Simulation summary

formula, system, method, remark, result
fluorinated monoclinic HfO2(001) with 7.6 × 10¹⁴ bridging F atoms/cm², "C atom (bonded to 2 H and 2 C; one of 2 alike) of intact adsorbed Ru(EtCp)2, at a coverage of 0.95/nm²", r2SCAN ΔSCF on r2SCAN+rVV10 geometries, "not checked against measurements; one of several forms of this termination; the surface is metastable, as it has a lower form", core-level C 1s binding-energy shift (relative to C bonded to 2 H and 2 C in gaseous Ru(EtCp)2) -0.12 eV; initial-state part of the C 1s shift (relative to C bonded to 2 H and 2 C in gaseous Ru(EtCp)2) 0.67 eV; final-state (screening) part of the C 1s shift (relative to C bonded to 2 H and 2 C in gaseous Ru(EtCp)2) -0.79 eV
bare W(110), "C atom (in C10H10Hf; bonded to H and 2 C, and to 2 W of the surface; one of 2 alike) of reacted HfCp2Me2 (split into C10H10Hf (on W) and 2 × CH3 (on W)), coverage 0.88 per nm²", RPBE ΔSCF on r2SCAN+rVV10 geometries, not checked against measurements; other products may be lower, "core-level C 1s binding-energy shift (relative to C bonded to H, 2 C and Hf in gaseous HfCp2Me2, after adding the adsorbate-free surface's work function) -0.82 eV"
"Si0.5Ge0.5(100) surface with OH bound to the Si atom and H to the Ge atom of each dimer, on alternating sides of the row", "C atom (in C2H6Al; bonded to 3 H and Al; one of 2 alike) of the adsorbed product of the step O-H* + AlMe3 → O-AlMe2* + CH4, at a coverage of 0.82/nm²", r2SCAN ΔSCF on r2SCAN+rVV10 geometries, not checked against measurements; one random arrangement of the alloy; the product may have lower forms, core-level C 1s binding-energy shift (relative to C bonded to 3 H and Al in gaseous AlMe3) -0.86 eV; initial-state part of the C 1s shift (relative to C bonded to 3 H and Al in gaseous AlMe3) 0.48 eV; final-state (screening) part of the C 1s shift (relative to C bonded to 3 H and Al in gaseous AlMe3) -1.34 eV
gallium(III) arsenide (GaAs), "nearest-neighbor C(As)–As(Ga) pair, charge +1, atom: C with 1 As at 2.01 Å and 3 Ga at 2.12 Å, part of the defect", r2SCAN ΔSCF, such values missed their lab check; one k-point can split like atoms by about 0.3 eV, core-level C 1s binding-energy shift (relative to C on As's site at charge -1) 1.31 eV; initial-state part of the C 1s shift (relative to C on As's site at charge -1) 1.38 eV; final-state (screening) part of the C 1s shift (relative to C on As's site at charge -1) -0.07 eV
nitrided SiO2 on the polar faces of 4H-SiC, C atom (bonded to 3 Si at 1.79 to 1.83 Å; 0.0 Å from the defect's centre; 0.9 Å into the 4H-SiC from the interface at the C face (000-1) of 4H-SiC) at a C dangling bond (backed by three Si) (charge -1; 0.9 Å into the 4H-SiC from the interface at the C face (000-1) of 4H-SiC) in a stack, HSE06 ΔSCF, atoms' shifts narrowly missed their lab check; one small model of the interface, core-level C 1s binding-energy shift (relative to the mean line inside the 4H-SiC without the defect) -1.78 eV
bare Co(0001), "C atom (bonded to H, 2 C and Mg; one of 3 alike) of intact adsorbed MgCp2, coverage 1.19 per nm²", PBEsol ΔSCF on r2SCAN+rVV10 geometries, "not checked against measurements; partly dissociated, with a bond stretched by over 18%; at best metastable, as a reacted form is lower", "core-level C 1s binding-energy shift (relative to C bonded to H, 2 C and Mg in gaseous MgCp2, after adding the adsorbate-free surface's work function) -0.60 eV"
β-Si3N4(0001) with 6.0 NH2 and 6.0 NH per nm², "C atom (bonded to H, O and 2 C; one of 4 alike) of intact adsorbed Ti(OiPr)4, coverage 0.67 per nm²", PBEsol ΔSCF on r2SCAN+rVV10 geometries, not checked against measurements, "core-level C 1s binding-energy shift (relative to C bonded to H, O and 2 C in gaseous Ti(OiPr)4) -1.35 eV"
clean Ru(0001) surface, "C atom (in C5H4; bonded to H and 2 C, and to Ru of the surface; C-C 1.41 to 1.47 Å, C-surface Ru 2.46 Å; one of 2 alike) of the adsorbed product of the step C5H5* → C5H4* + H* (earlier: Cp is adsorbed alone), at a coverage of 0.99/nm²", r2SCAN ΔSCF on r2SCAN+rVV10 geometries, not checked against measurements; the product may have lower forms, "core-level C 1s binding-energy shift (relative to C bonded to H and 2 C in gaseous CpH, C-C 1.35 to 1.46 Å, after adding the adsorbate-free surface's work function) -1.21 eV; initial-state part of the C 1s shift (relative to C bonded to H and 2 C in gaseous CpH, C-C 1.35 to 1.46 Å, after adding the adsorbate-free surface's work function) 1.97 eV; final-state (screening) part of the C 1s shift (relative to C bonded to H and 2 C in gaseous CpH, C-C 1.35 to 1.46 Å, after adding the adsorbate-free surface's work function) -3.18 eV"
clean Ir(111) surface, "C atom (in C8H20N2Si; bonded to N and 3 C; C-N 1.51 Å, C-C 1.52 to 1.53 Å) of reacted SiH2(NHtBu)2 (split into C8H20N2Si (on Ir) and 2 × H (on Ir)), at a coverage of 0.63/nm²", PBEsol ΔSCF on r2SCAN+rVV10 geometries, not checked against measurements; other products may be lower, "core-level C 1s binding-energy shift (relative to C bonded to N and 3 C in gaseous SiH2(NHtBu)2, after adding the adsorbate-free surface's work function) -0.07 eV"
clean rutile-SnO2(110) slab, "C atom (in C3H9Si; bonded to 3 H and Si; C-Si 1.85 Å; one of 2 alike) of reacted SiMe3Cl (split into C3H9Si (on O) and Cl (on Sn)), at a coverage of 0.78/nm²", HSE06 ΔSCF on r2SCAN+rVV10 geometries, not checked against measurements; other products may be lower, core-level C 1s binding-energy shift (relative to C bonded to 3 H and Si in gaseous SiMe3Cl) -0.61 eV
clean Pd(111) surface, "C atom (bonded to 3 H and Si; one of 3 alike) of intact adsorbed SiMe3(NMe2), at a coverage of 0.95/nm²", PBEsol ΔSCF on r2SCAN+rVV10 geometries, not checked against measurements, "core-level C 1s binding-energy shift (relative to C bonded to 3 H and Si in gaseous SiMe3(NMe2), after adding the adsorbate-free surface's work function) -0.71 eV"
(101)-oriented α-cristobalite SiO2 with a single-silanol surface concentration of 4.9 × 10¹⁴ cm⁻², "C atom (in a molecule with no bond to the surface; bonded to H and 2 C; one of 5 alike) of intact adsorbed benzaldehyde, at a coverage of 0.61/nm²", r2SCAN ΔSCF on r2SCAN+rVV10 geometries, not checked against measurements, "core-level C 1s binding-energy shift (relative to C bonded to H and 2 C in gaseous benzaldehyde, a mean over 5 such atoms) -0.18 eV; initial-state part of the C 1s shift (relative to C bonded to H and 2 C in gaseous benzaldehyde, a mean over 5 such atoms) 0.54 eV; final-state (screening) part of the C 1s shift (relative to C bonded to H and 2 C in gaseous benzaldehyde, a mean over 5 such atoms) -0.72 eV"
"bare diamond(100), with symmetric dimers (2×1)", "C atom (in CH3; bonded to 3 H, and to C of the surface) of reacted SiMe3Cl (split into C2H6ClSi (on C) and CH3 (on C)), coverage 0.99 per nm²", HSE06 ΔSCF on r2SCAN+rVV10 geometries, not checked against measurements; other products may be lower, core-level C 1s binding-energy shift (relative to C bonded to 3 H and Si in gaseous SiMe3Cl) -0.34 eV
fluorine-passivated Si(100)-2×1 surface with a single F on every dimer atom, "C atom (bonded to H, 2 C and O) of intact adsorbed AlMe2(OiPr), at a coverage of 0.85/nm²", r2SCAN ΔSCF on r2SCAN+rVV10 geometries, "not checked against measurements; at best metastable, as a reacted form is lower; less sure, as electrons probably drifted into a level that the hole pulls down", "core-level C 1s binding-energy shift (relative to C bonded to H, O and 2 C in gaseous AlMe2(OiPr)) 0.96 eV; final-state (screening) part of the C 1s shift (relative to C bonded to H, O and 2 C in gaseous AlMe2(OiPr)) -1.69 eV"
unpassivated germanium (100) in the p(2×2) tilted-dimer structure, "C atom (bonded to H and 2 C, and to Ge of the surface) of intact adsorbed pyrrole, at a coverage of 0.78/nm²", r2SCAN ΔSCF on r2SCAN+rVV10 geometries, not checked against measurements, core-level C 1s binding-energy shift (relative to C bonded to H and 2 C in gaseous pyrrole) -0.05 eV; initial-state part of the C 1s shift (relative to C bonded to H and 2 C in gaseous pyrrole) 2.17 eV; final-state (screening) part of the C 1s shift (relative to C bonded to H and 2 C in gaseous pyrrole) -2.22 eV
hydroxylated monoclinic ZrO2 (-111) facet with 4.5 μ-OH groups per nm², "C atom (bonded to 2 H, C and Si) of intact adsorbed Si(nPr)Cl3, at a coverage of 0.75/nm²", PBEsol ΔSCF on r2SCAN+rVV10 geometries, "not checked against measurements; partly dissociated, with a bond stretched by over 18%; at best metastable, as a reacted form is lower; a bond of the surface opens", "core-level C 1s binding-energy shift (relative to C bonded to 2 H, C and Si in gaseous Si(nPr)Cl3) -2.31 eV"